pair of neutral Rh and Os atoms in vacuum, lowest state identified, spin-unrestricted SCF; scalar-relativistic Hartree-Fock (remark: unlike r2SCAN's); excess of α over β electrons at an interatomic distance of 0.8 Å 5; excess of α over β electrons at an interatomic distance of 0.9 Å 5; excess of α over β electrons at an interatomic distance of 1.8 Å 3
an isolated pair of neutral Be and Cu atoms, lowest electronic state found, spin-unrestricted; scalar-relativistic ωB97M-V (remark: unlike r2SCAN's); excess of α over β electrons at an interatomic distance of 0.6 Å 1
an isolated pair of neutral Rb and Nb atoms, lowest electronic state found, spin-unrestricted; scalar-relativistic CCSD(T) (remark: less sure, as one determinant describes the pair poorly; unlike r2SCAN's); excess of α over β electrons at an interatomic distance of 2.2 Å 4; excess of α over β electrons at an interatomic distance of 2.4 Å 4; excess of α over β electrons at an interatomic distance of 2.6 Å 4; excess of α over β electrons at an interatomic distance of 2.8 Å 4
an isolated pair of neutral F and Re atoms, lowest electronic state found, spin-unrestricted; scalar-relativistic r2SCAN; excess of α over β electrons at an interatomic distance of 0.5 Å 2; excess of α over β electrons at an interatomic distance of 0.6 Å 2; excess of α over β electrons at an interatomic distance of 0.7 Å 0.00; excess of α over β electrons at an interatomic distance of 0.8 Å 0.00; excess of α over β electrons at an interatomic distance of 0.9 Å 0.00; excess of α over β electrons at an interatomic distance of 1 Å 0.00
pair of neutral S and Se atoms in vacuum, lowest state identified, spin-unrestricted SCF; scalar-relativistic r2SCAN; excess of α over β electrons at an interatomic distance of 0.5 Å 4; excess of α over β electrons at an interatomic distance of 0.6 Å 2; excess of α over β electrons at an interatomic distance of 0.7 Å 2; excess of α over β electrons at an interatomic distance of 0.8 Å 2; excess of α over β electrons at an interatomic distance of 0.9 Å 2; excess of α over β electrons at an interatomic distance of 1 Å 2
pair of neutral Ti and W atoms in vacuum, lowest state identified, spin-unrestricted SCF; scalar-relativistic PBE0 (remark: unlike r2SCAN's); excess of α over β electrons at an interatomic distance of 1.8 Å 2
an isolated pair of neutral Cd and Re atoms, lowest electronic state found, spin-unrestricted; scalar-relativistic MP2 (remark: unlike r2SCAN's); excess of α over β electrons at an interatomic distance of 1.8 Å 5
an isolated pair of neutral He and Mg atoms, lowest electronic state found, spin-unrestricted; scalar-relativistic PBE0 (remark: unlike r2SCAN's); excess of α over β electrons at an interatomic distance of 0.45 Å 0.00
an isolated pair of neutral C and Ta atoms, lowest electronic state found, spin-unrestricted; scalar-relativistic MP2 (remark: unlike r2SCAN's); excess of α over β electrons at an interatomic distance of 1 Å 1
pair of neutral Ge and Nb atoms in vacuum, lowest state identified, spin-unrestricted SCF; scalar-relativistic Hartree-Fock (remark: unlike r2SCAN's); excess of α over β electrons at an interatomic distance of 1.1 Å 3
pair of neutral Rb and Sb atoms in vacuum, lowest state identified, spin-unrestricted SCF; scalar-relativistic r2SCAN; excess of α over β electrons at an interatomic distance of 2.2 Å 0.00; excess of α over β electrons at an interatomic distance of 2.4 Å 2; excess of α over β electrons at an interatomic distance of 2.6 Å 2; excess of α over β electrons at an interatomic distance of 2.8 Å 2; excess of α over β electrons at an interatomic distance of 3 Å 2
pair of neutral Ar and V atoms in vacuum, lowest state identified, spin-unrestricted SCF; scalar-relativistic r2SCAN; excess of α over β electrons at an interatomic distance of 0.5 Å 1; excess of α over β electrons at an interatomic distance of 0.6 Å 1; excess of α over β electrons at an interatomic distance of 0.7 Å 1; excess of α over β electrons at an interatomic distance of 0.8 Å 3; excess of α over β electrons at an interatomic distance of 0.9 Å 3; excess of α over β electrons at an interatomic distance of 1 Å 5
pair of neutral Ag and La atoms in vacuum, lowest state identified, spin-unrestricted SCF; scalar-relativistic r2SCAN; excess of α over β electrons at an interatomic distance of 1.5 Å 2; excess of α over β electrons at an interatomic distance of 1.6 Å 2; excess of α over β electrons at an interatomic distance of 1.8 Å 2; excess of α over β electrons at an interatomic distance of 2 Å 2; excess of α over β electrons at an interatomic distance of 2.2 Å 2; excess of α over β electrons at an interatomic distance of 2.4 Å 2
pair of neutral C and Rb atoms in vacuum, lowest state identified, spin-unrestricted SCF; scalar-relativistic r2SCAN; excess of α over β electrons at an interatomic distance of 0.125 Å 1; excess of α over β electrons at an interatomic distance of 0.15 Å 1; excess of α over β electrons at an interatomic distance of 0.2 Å 1; excess of α over β electrons at an interatomic distance of 0.25 Å 1; excess of α over β electrons at an interatomic distance of 0.3 Å 1; excess of α over β electrons at an interatomic distance of 0.35 Å 1
pair of neutral Cu and Y atoms in vacuum, lowest state identified, spin-unrestricted SCF; scalar-relativistic r2SCAN; excess of α over β electrons at an interatomic distance of 1.2 Å 2; excess of α over β electrons at an interatomic distance of 1.3 Å 2; excess of α over β electrons at an interatomic distance of 1.4 Å 2; excess of α over β electrons at an interatomic distance of 1.5 Å 2; excess of α over β electrons at an interatomic distance of 1.6 Å 2; excess of α over β electrons at an interatomic distance of 1.8 Å 2
single gas-phase pair of neutral V atoms, lowest state identified, spin-unrestricted SCF; scalar-relativistic ωB97M-V (remark: unlike r2SCAN's); excess of α over β electrons at an interatomic distance of 1.3 Å 0.00
an isolated pair of neutral Li and K atoms, lowest electronic state found, spin-unrestricted; scalar-relativistic r2SCAN; excess of α over β electrons at an interatomic distance of 1.2 Å 0.00; excess of α over β electrons at an interatomic distance of 1.3 Å 0.00; excess of α over β electrons at an interatomic distance of 1.4 Å 0.00; excess of α over β electrons at an interatomic distance of 1.5 Å 0.00; excess of α over β electrons at an interatomic distance of 1.6 Å 0.00; excess of α over β electrons at an interatomic distance of 1.8 Å 0.00
an isolated pair of neutral Li and Au atoms, lowest electronic state found, spin-unrestricted; scalar-relativistic PBE0 (remark: unlike r2SCAN's); excess of α over β electrons at an interatomic distance of 0.3 Å 0.00
pair of neutral P and Xe atoms in vacuum, lowest state identified, spin-unrestricted SCF; scalar-relativistic r2SCAN; excess of α over β electrons at an interatomic distance of 3.25 Å 3; excess of α over β electrons at an interatomic distance of 3.5 Å 3; excess of α over β electrons at an interatomic distance of 3.75 Å 3
an isolated pair of neutral Pd and Ta atoms, lowest electronic state found, spin-unrestricted; scalar-relativistic r2SCAN; excess of α over β electrons at an interatomic distance of 1 Å 3; excess of α over β electrons at an interatomic distance of 1.1 Å 3; excess of α over β electrons at an interatomic distance of 1.2 Å 3; excess of α over β electrons at an interatomic distance of 1.3 Å 3; excess of α over β electrons at an interatomic distance of 1.4 Å 3; excess of α over β electrons at an interatomic distance of 1.5 Å 3
pair of neutral Sc and Ag atoms in vacuum, lowest state identified, spin-unrestricted SCF; scalar-relativistic r2SCAN; excess of α over β electrons at an interatomic distance of 2.2 Å 2; excess of α over β electrons at an interatomic distance of 2.4 Å 2
pair of neutral In and Xe atoms in vacuum, lowest state identified, spin-unrestricted SCF; scalar-relativistic r2SCAN; excess of α over β electrons at an interatomic distance of 0.35 Å 1; excess of α over β electrons at an interatomic distance of 0.4 Å 1; excess of α over β electrons at an interatomic distance of 0.45 Å 1; excess of α over β electrons at an interatomic distance of 0.5 Å 1; excess of α over β electrons at an interatomic distance of 0.7 Å 5; excess of α over β electrons at an interatomic distance of 0.8 Å 3
pair of neutral Sb and Cs atoms in vacuum, lowest state identified, spin-unrestricted SCF; scalar-relativistic r2SCAN; excess of α over β electrons at an interatomic distance of 1.1 Å 0.00; excess of α over β electrons at an interatomic distance of 1.2 Å 0.00; excess of α over β electrons at an interatomic distance of 1.3 Å 0.00; excess of α over β electrons at an interatomic distance of 1.4 Å 0.00; excess of α over β electrons at an interatomic distance of 1.5 Å 0.00; excess of α over β electrons at an interatomic distance of 1.6 Å 0.00
pair of neutral B and I atoms in vacuum, lowest state identified, spin-unrestricted SCF; scalar-relativistic r2SCAN; excess of α over β electrons at an interatomic distance of 1.8 Å 0.00; excess of α over β electrons at an interatomic distance of 2 Å 0.00